Calculated properties

When the reaction Ru(chd)(CO)3* + O* → Ru(CO)3* + cyclo[CH(O)CH2CH2CHCHCH]* on Ru(10-15) (chd: 1,3-cyclohexadiene) is calculated with r2SCAN+rVV10//rev-vdW-DF2 (remark: the same calculation in rev-vdW-DF2 missed its lab check; the barrier may be far too high, as the path may not begin at the reactant's lowest pose; only an estimate, as no saddle converged), the Ea relative to separately adsorbed reactants is 2.85 eV.
We ran rev-vdW-DF2 on the Langmuir–Hinshelwood step SiF* + H* → HF* + Si* on Si-terminated NbSi2(10-12) (remark: this method missed its lab check) and found that its Ea relative to separately adsorbed reactants is 2.25 eV.
When the surface reaction MoO2Cl2_ads + Si_ads → MoO2Cl_ads + SiCl_ads on Si-terminated Mo3Si(110) is calculated with optB88-vdW//rev-vdW-DF2 (remark: the same calculation in rev-vdW-DF2 missed its lab check; the barrier may be too low, as DFT didn't follow the whole path), the Ea relative to separately adsorbed reactants is 0.82 eV.
We ran rev-vdW-DF2 on the step in which adsorbed CHC(O)CHC(C)O and adsorbed O react to give adsorbed CC(O)CHC(C)O and adsorbed OH on Mo(111) (remark: this method missed its lab check) and found that its Ea relative to separately adsorbed reactants is 1.18 eV.
When the surface step AlH(CH3)2I* + ScI2* → Al(CH3)2I* + ScHI2* on the Al/Sc-terminated (111) face of Al3Sc is calculated with rev-vdW-DF2 (remark: this method missed its lab check; the barrier may be too low, as DFT didn't follow the whole path; a lower minimum lies just before the saddle; the top lies below the separated reactants or products), the Ea relative to separately adsorbed reactants is -0.14 eV.
When the reaction Rh(acac)3* + H* → Rh(acac)2* + Hacac* on Rh(111) precovered with 7.6 H per nm² (1.57 nm² cell, Hacac: acetylacetone (enol), acac: acetylacetonate) is calculated with rev-vdW-DF2 (remark: this method missed its lab check on clean surfaces' barriers; the barrier may be too high, as the path starts above the reactants' lowest state; DFT didn't follow the whole path), the Ea relative to separately adsorbed reactants is 1.93 eV.
We ran rev-vdW-DF2 on the step in which adsorbed CCH2CH2C and adsorbed O react to give adsorbed CCH2CHC and adsorbed OH on Ir(111) (remark: this method missed its lab check) and found that its Ea relative to separately adsorbed reactants is 1.65 eV.
When the reaction AlI* + H* → Al* + HI* on Al/Ir-terminated IrAl(110) is calculated with optB88-vdW//rev-vdW-DF2 (remark: the same calculation in rev-vdW-DF2 missed its lab check; probably too high; only an estimate, as no saddle converged), the Ea relative to separately adsorbed reactants is 2.51 eV.
When the reaction Cu(dmap)* + O* → Cu(CH3N(CH3)CH2C(CH3)O)* + OH* on Cu(111) (dmap: 1-dimethylamino-2-propoxide) is calculated with r2SCAN+rVV10//rev-vdW-DF2 (remark: the same calculation in rev-vdW-DF2 missed its lab check), the Ea relative to separately adsorbed reactants is 1.22 eV.
When the reaction of adsorbed HI with adsorbed O to give adsorbed OH and adsorbed I on Si-terminated IrSi(011) (lattice constants b < a < c) is calculated with RPBE//rev-vdW-DF2, the Ea relative to separately adsorbed reactants is 0.13 eV.
We ran RPBE//rev-vdW-DF2 on H2(ads) + Cl(ads) → HCl(ads) + H(ads) on Al-terminated Al3Ti(110) (remark: DFT didn't follow the whole path) and found that its Ea relative to separately adsorbed reactants is 1.41 eV.
We ran RPBE//rev-vdW-DF2 on CH3CH2OH_ads + N(CH3)2_ads → HN(CH3)2_ads + CH3CH2O_ads over W(110) and found that its Ea relative to separately adsorbed reactants is 0.41 eV.
When the reaction Ti(CH3)2Cp2* + H* → Ti(CH3)Cp2* + CH4* on Si-terminated C54-TiSi2(111) is calculated with RPBE//rev-vdW-DF2, the Ea relative to separately adsorbed reactants is 0.97 eV.
We ran RPBE//rev-vdW-DF2 on the reaction Rh(C2H4)2(Cp)* + H* → Rh(C2H4)2* + CpH* on Al/Rh-terminated RhAl(110) (remark: the path may rise further; only an estimate, as no saddle converged) and found that its Ea relative to separately adsorbed reactants is 1.50 eV.
We ran optB88-vdW//rev-vdW-DF2 on the step in which adsorbed CH2C(CH)O and adsorbed O react to give adsorbed CH2C(C)O and adsorbed OH on Pt(111) (remark: the same calculation in rev-vdW-DF2 missed its lab check) and found that its Ea relative to separately adsorbed reactants is 1.46 eV.
We ran optB88-vdW//rev-vdW-DF2 on the formation of CH3CH(CH3)CH3* and TaBr4* from Ta(CH3CH(CH2)CH3)Br4* and H* on the Al termination of Al3Ta(110) (remark: the same calculation in rev-vdW-DF2 missed its lab check) and found that its Ea relative to separately adsorbed reactants is 0.46 eV.